Compound  Space group  System  Theory  Remark  Surface energy [J/m2]
CuZnS2  I-42d  (100) surface  r2SCAN meta-GGA  -  0.62
AlO6Pb2Ta (100)  Fm-3m, cubic  -  r2SCAN meta-GGA  -  0.92
Hf3La4O12 (11-26)  R-3, rhombohedral  -  r2SCAN meta-GGA  -  1.28
BaCu2Zn9 (312)  I41/amd, tetragonal  -  r2SCAN meta-GGA  -  1.12
Ga26N21O3 (001)  Pm, monoclinic  -  r2SCAN meta-GGA  -  0.75
As3BO6 (010)  P21, monoclinic  -  r2SCAN meta-GGA  -  0.08
Lu3BiMo2O12  P2/c  (013) surface  r²SCAN+U  may be polar  0.93
F6HfNa2 (11-21)  P-3m1, trigonal  -  r2SCAN meta-GGA  -  0.05
Dy2LiNbO6 (20-25)  R3, rhombohedral  -  r2SCAN meta-GGA  -  1.10
PdTl  P63/mmc  (10-10) surface  r2SCAN meta-GGA  -  0.13
Al3As3BeSe (120)  Pmn21, orthorhombic  -  r2SCAN meta-GGA  -  0.57
Fe2Ga6Ru9Ta (20-21)  P-31m, trigonal  -  r2SCAN meta-GGA  -  2.60
Li2Rh3Si5 (121)  Ibam, orthorhombic  -  r2SCAN meta-GGA  -  1.19
Sn2SiS4  P21  (011) surface  r²SCAN+rVV10  -  0.28
TaNiIr  Pnma  (210) surface, no spin  r2SCAN meta-GGA  -  2.53
AlO2Pd (01-12)  R-3m, rhombohedral  -  r2SCAN meta-GGA  -  1.31
Ca3In2La3 (02-21)  R-3m, rhombohedral  -  r2SCAN meta-GGA  -  0.76
Al2Ge3Os2Ru (103)  P-4n2, tetragonal  -  r2SCAN meta-GGA  may be polar  1.85
Al4Ir3Os (11-20)  R-3m, rhombohedral  -  r2SCAN meta-GGA  -  2.52
As4Ga2SnZn (103)  I-42m, tetragonal  -  r²SCAN+rVV10  -  0.89
H2Mo2N (110)  Fdd2, orthorhombic  -  r2SCAN meta-GGA  -  0.11
Te4Tl2Zn3 (001)  Ibam, orthorhombic  -  r²SCAN+rVV10  -  0.28
BeS5Zn4 (116)  I-4m2, tetragonal  -  r2SCAN meta-GGA  -  0.66
Al4CuLi (001)  I4/mmm, tetragonal  -  r2SCAN meta-GGA  -  1.00
Th3P4-type La3Se4 (100)  -  -  r2SCAN meta-GGA  -  0.63
RuSe2 (110)  Pa-3, cubic  -  r2SCAN meta-GGA  -  1.36
Ba3GaO5  I4/mcm  (100) surface  r2SCAN meta-GGA  -  0.55
Re6IrB3  P63mc  (20-21) surface  r2SCAN meta-GGA  -  3.38
BClCu2Se3Zn (110)  Pmn21, orthorhombic  -  r2SCAN meta-GGA  -  0.25
Ba4Ge2N6Sr (111)  Cc, monoclinic  -  r2SCAN meta-GGA  may be polar  0.82
HgZnSi2As4  I-42m  (211) surface  r2SCAN meta-GGA  -  0.51
Zn2Si2As3P  C2  (210) surface  r2SCAN meta-GGA  -  0.86